Calculated properties

HfSn2S3Se3 [P3m1] | PBEsol+SOC | hole mass (harmonic mean over directions) 0.285 m_e
KMgN3O6 [R3] | LDA (remark: doubtful) | hole mass (harmonic mean over directions) 4.296 m_e
MgTa2O6 [Amm2] | HSE06 (remark: doubtful) | hole mass (harmonic mean over directions) 3.062 m_e
SrLaAgSeTe2 [Cmcm] | LDA | hole mass (harmonic mean over directions) 0.485 m_e
Sr4BrCl7 [Pm] | PBEsol (remark: doubtful) | hole mass (harmonic mean over directions) 1.515 m_e
PbCd4Te4Se [Imm2] | PBEsol | hole mass (harmonic mean over directions) 2.616 m_e | highest zone-centre vibration of the computed cell 171.2 cm⁻¹
RbNa2BiBr6 [R3] | r2SCAN | hole mass (harmonic mean over directions) 2.943 m_e
SnGeSe4 [C2/m] | r²SCAN+D3(BJ) | hole mass (harmonic mean over directions) 0.412 m_e